DFT (r2SCAN) predicts that Zn4CuPd3 in P4/mmm, tetragonal has an average Bader volume of Pd of 16.7 Å^3, an average Bader volume of Cu of 12.8 Å^3 and an average Bader volume of Zn of 11.4 Å^3.
r²SCAN+rVV10 gives AuBa4Sb2 in R-3m, rhombohedral an average Bader volume of Ba of 31.5 Å^3, an average Bader volume of Au of 36.6 Å^3 and an average Bader volume of Sb of 57.1 Å^3.
DFT (r2SCAN) gives Ga9Ru2Y3 in Immm, orthorhombic an average Bader volume of Y of 15.5 Å^3, an average Bader volume of Ru of 19.7 Å^3 and an average Bader volume of Ga of 17.8 Å^3.
DFT (r2SCAN) predicts that MoMnRb2N4 in C2, monoclinic has an average Bader volume of Rb of 25.1 Å^3, an average Bader volume of Mn of 9.1 Å^3, an average Bader volume of Mo of 12.4 Å^3 and an average Bader volume of N of 17.5 Å^3.
r²SCAN+rVV10 gives La5RhSe4 in I4/mmm an average Bader volume of La of 23.3 Å^3, an average Bader volume of Rh of 32.0 Å^3 and an average Bader volume of Se of 32.5 Å^3.
DFT (r2SCAN) predicts that HfNi15Sb4 in P4/mmm has an average Bader volume of Hf of 11.9 Å^3, an average Bader volume of Ni of 11.6 Å^3 and an average Bader volume of Sb of 16.3 Å^3.
DFT (r2SCAN) gives Ni16Y7 in I-42m, tetragonal an average Bader volume of Y of 14.8 Å^3 and an average Bader volume of Ni of 15.6 Å^3.
r²SCAN+rVV10 gives Sr2AgUS5 in Cmc21 an average Bader volume of Ag of 20.2 Å^3, an average Bader volume of Sr of 19.1 Å^3, an average Bader volume of U of 18.5 Å^3 and an average Bader volume of S of 28.2 Å^3.
DFT (r2SCAN) predicts that BiRuAsO in P4/nmm, tetragonal has an average Bader volume of Ru of 17.4 Å^3, an average Bader volume of Bi of 19.6 Å^3, an average Bader volume of As of 20.4 Å^3 and an average Bader volume of O of 13.0 Å^3.
DFT (r2SCAN) predicts that ScCuSi in P63mc has an average Bader volume of Sc of 10.7 Å^3, an average Bader volume of Cu of 15.7 Å^3 and an average Bader volume of Si of 20.5 Å^3.
DFT (r2SCAN) predicts that ScAg2TlF6 in R-3, rhombohedral has an average Bader volume of Tl of 28.9 Å^3, an average Bader volume of Ag of 21.4 Å^3, an average Bader volume of Sc of 8.1 Å^3 and an average Bader volume of F of 14.8 Å^3.
DFT (r2SCAN) gives Sr7H12Cl2 in P-6 an average Bader volume of Sr of 18.7 Å^3, an average Bader volume of H of 12.4 Å^3 and an average Bader volume of Cl of 29.0 Å^3.
DFT (r2SCAN) gives Li2Na3IO6 in C2/m, monoclinic an average Bader volume of Na of 8.0 Å^3, an average Bader volume of Li of 3.5 Å^3, an average Bader volume of I of 8.5 Å^3 and an average Bader volume of O of 16.7 Å^3.
r²SCAN+U gives Ni2(SO4)3 in C2/c an average Bader volume of Ni of 8.7 Å^3, an average Bader volume of S of 3.4 Å^3 and an average Bader volume of O of 14.3 Å^3.
r²SCAN+U+rVV10 predicts that PdCuTlCl5 in C2/c, monoclinic has an average Bader volume of Tl of 30.7 Å^3, an average Bader volume of Cu of 14.5 Å^3, an average Bader volume of Pd of 14.0 Å^3 and an average Bader volume of Cl of 27.0 Å^3.
DFT (r2SCAN) gives In2Ag2Mg2Ba in R-3m, rhombohedral an average Bader volume of Ba of 32.1 Å^3, an average Bader volume of Mg of 7.5 Å^3, an average Bader volume of Ag of 30.3 Å^3 and an average Bader volume of In of 37.5 Å^3.